rVV10 run on C13H17I2N5O2Pt (space group P-1) finished: hole mass (harmonic mean over directions) = 2.328 m_e
rMS-RPBEl run on magnesium beryllium zinc selenide (MgBeZn2Se4) (space group I-42m) finished: hole mass (harmonic mean over directions) = 0.368 m_e
HSE run on barium hafnium selenide (Ba2HfSe4) (space group P2_1/m), +3.38% [100]/[010] shear strain (remark: doubtful) finished: hole mass (harmonic mean over directions) = 1.419 m_e
LDA run on CaPbTl2Se2I2 (space group R3m) finished: hole mass (harmonic mean over directions) = 0.341 m_e
rev-vdW-DF2 run on CuSiO3 (space group Pmma) (remark: not the ground state; doubtful: the gap is so narrow that the bands may be inverted) finished: hole mass (harmonic mean over directions) = 2.322 m_e
v2-sregTM run on BaSr2MgSb2O (space group I4mm) (remark: doubtful) finished: hole mass (harmonic mean over directions) = 0.408 m_e
GGA-PBEsol run on WAlO4 (space group C2/m) (remark: doubtful) finished: hole mass (harmonic mean over directions) = 4.655 m_e
rVV10 run on C7Cl9N (space group Fdd2) (remark: doubtful) finished: hole mass (harmonic mean over directions) = 2.822 m_e
GGA-PBEsol run on cesium rubidium magnesium iodide (CsRbMgI4) (space group Cmcm) (remark: doubtful) finished: hole mass (harmonic mean over directions) = 1.067 m_e
GGA-PBEsol run on Sr6TeS4Se (space group C2/m), P = 1 GPa finished: hole mass (harmonic mean over directions) = 0.474 m_e
r²SCAN run on In3AlP3As (space group Cm), under biaxial strain of +2.4% in the (010) plane, other dimensions fixed finished: hole mass (harmonic mean over directions) = 0.184 m_e, energy relative to the unstrained cell = 14.42 meV/atom, mean in-plane stress, positive in tension = 3.668 GPa
rev-vdW-DF2 run on C6H14N8NiO2 (space group P2_1/c), P = 2 GPa (remark: doubtful) finished: hole mass (harmonic mean over directions) = 6.654 m_e